monoclinic B<sub>5</sub>As<sub>3</sub>S<sub>3</sub> [Cc, #9], (110) surface plane
functional: r2SCAN+rVV10
remark: may be polar
surface energy σ: 1.25 J/m^2

Sr2CoTaO6 [Cm], (110) surface
functional: r2SCAN
remark: may be polar
surface energy σ: 1.27 J/m^2

rhombohedral Ba<sub>2</sub>SrTeO<sub>6</sub> [R-3, #148], (0001) surface plane
functional: r2SCAN
surface energy σ: 1.08 J/m^2

tetragonal MgB<sub>2</sub>O<sub>4</sub> [I-4, #82], (110) surface plane
functional: r2SCAN
remark: may be polar
surface energy σ: 1.89 J/m^2

chrysoberyl-type BeCr<sub>2</sub>O<sub>4</sub>, (101) surface plane
functional: r2SCAN
surface energy σ: 2.12 J/m^2

FeAl3 [P42/mnm], (212) surface, no spin
functional: r2SCAN
remark: may be polar
surface energy σ: 1.96 J/m^2

monoclinic Li<sub>4</sub>ZnTeO<sub>6</sub> [C2, #5], (110) surface plane
functional: r2SCAN
surface energy σ: 0.93 J/m^2

Ti2OsIr2Ge2 [I-42d], (110) surface
functional: r2SCAN
surface energy σ: 2.02 J/m^2

Ti6TaRu7 [R-3], (02-21) surface
functional: r2SCAN
surface energy σ: 2.95 J/m^2

trigonal GeTe<sub>3</sub> [P-3m1, #164], (01-12) surface plane
functional: r2SCAN+rVV10
remark: perhaps lowered by a distortion
surface energy σ: 0.28 J/m^2

triclinic Li<sub>2</sub>Mo<sub>3</sub>Se<sub>4</sub> (lithium molybdenum selenide) [P-1, #2], (100) surface plane
functional: r2SCAN
surface energy σ: 0.38 J/m^2

Ta3Co3GaSiAs [P212121], (120) surface, no spin
functional: r2SCAN
surface energy σ: 2.57 J/m^2

orthorhombic La-Sc compound La<sub>5</sub>Sc [Cmcm, #63], (041) surface plane
functional: LDA
surface energy σ: 0.96 J/m^2

orthorhombic Ba<sub>2</sub>PtO<sub>3</sub> (barium platinum oxide) [Immm, #71], (001) surface plane
functional: r2SCAN
surface energy σ: 0.52 J/m^2

tetragonal CsAuI<sub>3</sub> perovskite, (101) surface plane
functional: r2SCAN+rVV10
surface energy σ: 0.24 J/m^2

cubic Ag-Al compound AgAl<sub>2</sub> [Fm-3m, #225], (100) surface plane
functional: r2SCAN
surface energy σ: 1.18 J/m^2

La2Lu3YMoSb2 [P-6m2], (10-10) surface
functional: r2SCAN
surface energy σ: 0.92 J/m^2

monoclinic MgNb<sub>35</sub>N<sub>18</sub> (magnesium niobium nitride) [Cm, #8], (112) surface plane
functional: r2SCAN
surface energy σ: 2.83 J/m^2

TaNbCu2Al2 (120) surface [Amm2, No. 38]
functional: r2SCAN
surface energy σ: 2.38 J/m^2

CaPd2Ga2 [P4/nmm], (103) surface
functional: r2SCAN
surface energy σ: 1.03 J/m^2

MnP-type PdGe, (111) surface plane
functional: r2SCAN
surface energy σ: 1.12 J/m^2

trigonal Mn<sub>2</sub>HfO<sub>6</sub> (manganese hafnium oxide) [P-31m, #162], (10-11) surface plane
functional: r2SCAN
surface energy σ: 1.39 J/m^2

cubic Mo<sub>2</sub>Be<sub>3</sub>Si (molybdenum beryllium silicide) [P4<sub>3</sub>32, #212], (331) surface plane
functional: r2SCAN
surface energy σ: 2.72 J/m^2

trigonal Zn<sub>2</sub>In<sub>3</sub>Sn<sub>2</sub>N<sub>7</sub> (zinc indium tin nitride) [P3, #143], (0001) surface plane
functional: r2SCAN+rVV10
surface energy σ: 1.73 J/m^2

Cs6TaO4 [C2221], (021) surface
functional: r2SCAN+rVV10
remark: perhaps lowered by a distortion
surface energy σ: 0.12 J/m^2

cubic Ni-Cu-Al compound Ni<sub>3</sub>CuAl<sub>4</sub> [Im-3m, #229], (211) surface plane, spin polarization neglected
functional: r2SCAN
surface energy σ: 1.88 J/m^2

orthorhombic K-Cu-Bi compound K<sub>2</sub>CuBi [Cmcm, #63], (110) surface plane
functional: r2SCAN
surface energy σ: 0.28 J/m^2

rhombohedral Pr<sub>3</sub>RhTe<sub>4</sub> (praseodymium rhodium telluride) [R3m, #160], (21-31) surface plane
functional: r2SCAN+rVV10
surface energy σ: 0.67 J/m^2

Tl4Hf5O12 [P-3], (0001) surface
functional: r2SCAN+rVV10
surface energy σ: 0.21 J/m^2

rhombohedral Pt-Ag-Cd compound Pt<sub>2</sub>AgCd [R-3m, #166], (10-14) surface plane
functional: r2SCAN+rVV10
surface energy σ: 1.25 J/m^2

cubic Ca<sub>3</sub>NF<sub>3</sub> [Pm-3m, #221], (210) surface plane
functional: r2SCAN+rVV10
surface energy σ: 1.03 J/m^2

hexagonal Cu<sub>3</sub>Sb (copper antimonide) [P6<sub>3</sub>/mmc, #194], (10-10) surface plane
functional: r2SCAN+rVV10
surface energy σ: 0.82 J/m^2